DFT results

Crystal, Symmetry, Case, Method, Remark, Surface energy [J/m²]
PrCo2Ge2, I4/mmm, (103) surface, r²SCAN, -, 1.22
Mg15MoSi16O48(100), Cm, -, r²SCAN, may be polar, 1.00
FeGeSi30(113), P1, treated as non-magnetic, r²SCAN, may be polar, 1.55
Y3SnC(210), Pm-3m, -, r2SCAN+rVV10, -, 1.57
Ta2NbPt3(001), Pmma, -, r²SCAN, -, 2.46
GaRuO4(120), P2/c, -, r²SCAN, -, 1.23
V4Al5(20-3), C2/m, -, r²SCAN, -, 1.87
Zr2NiAs2, P63/mmc, "(10-14) surface, no spin", r2SCAN+rVV10, -, 1.63
In3AsS3(11-2), Cm, -, r²SCAN, -, 0.51
YInSe3(10-17), R3m, -, r²SCAN, -, 0.47
SmIr3P(112), I4mm, -, r²SCAN, -, 1.63
BaPt2Al, Pmmn, (001) surface, r²SCAN, -, 0.55
Cu2ZnGeSeS3, Cm, (100) surface, r2SCAN+rVV10, may be polar, 0.70
Nd2Ru3Pd, R-3m, (10-17) surface, r²SCAN, -, 1.65
AgHg7In32Se24(1-10), P1, -, r2SCAN+rVV10, -, 0.43
SrRu2B2(110), Fddd, -, r²SCAN, -, 1.59
KSCN, Pbcm, (001) surface, r2SCAN+rVV10, -, 0.31
La4Sb3S(10-1), P2/c, -, r²SCAN, -, 0.53
ZrTa2B4(100), Immm, -, r²SCAN, -, 3.39
ZnHfO3(01-12), R3c, -, r²SCAN, may be polar, 1.58
Sr3Nb4O12(310), Im-3, -, r²SCAN, -, 1.35
half-Heusler ZrPdSn(110), -, -, r²SCAN, -, 1.83
Sc4Te4Se, C2/m, (201) surface, r2SCAN+rVV10, -, 0.57
ScNiB2(201), Pnma, treated as non-magnetic, r²SCAN, -, 2.29
InAl2As3, Cc, (010) surface, r²SCAN, -, 0.72
Cu2SnSe2S(100), Cmc21, -, r2SCAN+rVV10, -, 0.35
chalcopyrite BeSnAs2, I-42d, (112) surface, r2SCAN+rVV10, may be polar, 1.02
FeNiSi(100), Pnma, -, r²SCAN, -, 2.25
Cs16Hg7CdI8Br24(100), Cm, -, r²SCAN, -, 0.09
HfMoAl(100), Imma, -, r²SCAN, -, 2.35
Cu2HgSnTe4, I-4, (213) surface, r2SCAN+rVV10, -, 0.48
Ga4SnO7(210), Pmn21, -, r²SCAN, -, 0.79